{"formula": "Rb₂AgCrI₆", "sg": "P3̄m1, trigonal", "case": "spins ferromagnetic", "xc": "LAK", "magnetization M [Bohr magnetons per atom]": 0.30}
{"formula": "Co₄AsP₃S₄", "sg": "Cm, monoclinic", "xc": "DFT (r2SCAN)", "calculated energy gap [eV]": 0.25}
{"formula": "C10H12N2O4", "sg": "P-1", "xc": "HISS+SOC", "calculated direct band gap [eV]": 5.631, "directionally averaged hole effective mass (harmonic mean) [mₑ]": 1.759}
{"formula": "Hf₃NbCN₃", "sg": "Amm2, orthorhombic", "case": "-1.5% biaxial strain in the (001) plane, other dimensions held", "xc": "DFT (r2SCAN)", "remark": "doubtful", "strain energy Es [meV/atom]": 12.37}
{"formula": "In6WO12", "sg": "R-3", "case": "+3.6% uniaxial strain along [0001]", "xc": "DFT (r2SCAN)", "directionally averaged hole effective mass (harmonic mean) [mₑ]": 7.002, "strain energy Es [meV/atom]": 8.969, "σ (uniaxial, tension positive) [GPa]": 6.400}
{"formula": "CaRhCoP₂", "sg": "I4̄m2, tetragonal", "case": "+1.5% biaxial strain in the (100) plane, other dimensions held", "xc": "DFT (PBEsol)", "remark": "doubtful: the average over energy may be far from the value at the Fermi level itself, and can even change the other way", "density of states N(E) averaged over approximately EF ± 0.2 eV [states/eV per atom]": 0.626}
{"formula": "CsSrBi", "sg": "P4/nmm", "case": "at 3 GPa", "xc": "hybrid DFT (HSE06)", "calculated energy gap [eV]": 1.72}
{"formula": "HgZrF6", "sg": "P-31c", "xc": "hybrid DFT (HSE06)", "calculated energy gap [eV]": 5.77}